| Crystal | System | Method | Remark | Al IAO charge (ground state) [e] |
|---|---|---|---|---|
| non-crystalline Al$_2$O$_3$ layer over a non-crystalline InGaZnO$_4$ underlayer | Al atom (bonded to 4 O at 1.70 to 1.79 Å; 2.1 Å from the defect's centre; 0.2 Å into the amorphous InGaZnO4 from the interface) at an O vacancy (charge +2; 0.2 Å into the amorphous InGaZnO4 from the interface) in a stack | HSE06 | one small model of the interface; includes a wider rearrangement of the stack | 1.28 |
| amorphous Al2O3 on amorphous SiO2 | Al atom (bonded to 3 O at 1.68 to 1.79 Å and 1 H at 1.69 Å; bonded to the added H; 1.2 Å into the amorphous Al2O3 from the interface) at an O vacancy with added H (charge +1; 1.1 Å into the amorphous Al2O3 from the interface) in a stack | HSE06 | one small model of the interface | 1.28 |
| non-crystalline Al$_2$O$_3$ layer over a non-crystalline In$_3$GaZn$_2$O$_8$ underlayer | Al atom (bonded to 3 O at 1.74 to 1.80 Å and 1 N at 1.80 Å; bonded to the added N; 0.4 Å into the amorphous Al2O3 from the interface) at an O vacancy with added N (charge -1; 0.1 Å into the amorphous In3GaZn2O8 from the interface) in a stack | HSE06 | one small model of the interface | 1.25 |
| o-Hf$_{0.5}$Zr$_{0.5}$O$_2$(100)/a-SiO$_2$ heterostructure | added Al atom (bonded to 4 O at 1.76 to 1.89 Å; 1.6 Å into the orthorhombic Hf0.5Zr0.5O2 from the interface) at an O vacancy with 2 Al in place of Hf and Zr beside it (charge +2; 1.2 Å into the orthorhombic Hf0.5Zr0.5O2 from the interface) in a stack | HSE06 | one small model of the interface; the alloy is an ordered stand-in | 1.27 |
| Al$_{0.25}$Ga$_{0.75}$N/SiO$_2$ heterostructure formed on the polar surfaces of Al$_{0.25}$Ga$_{0.75}$N | Al atom (bonded to 4 N at 1.87 to 1.89 Å; 1.9 Å from the defect's centre; 1.4 Å into the Al0.25Ga0.75N from the interface at the N face (000-1) of Al0.25Ga0.75N) at an N dangling bond (backed by two Al and one Ga) (charge 0; spin moment 1 μB; 1.0 Å into the Al0.25Ga0.75N from the interface at the N face (000-1) of Al0.25Ga0.75N) in a stack | HSE06 | one small model of the interface | 1.10 |
| non-crystalline HfO$_2$ layer over a non-crystalline In$_3$GaZn$_2$O$_8$ underlayer | added Al atom (bonded to 5 O at 1.81 to 2.00 Å; 1.3 Å into the amorphous In3GaZn2O8 from the interface) at Al on In's site with added H (charge +1; 0.6 Å into the amorphous In3GaZn2O8 from the interface) in a stack | HSE06 | one small model of the interface | 1.19 |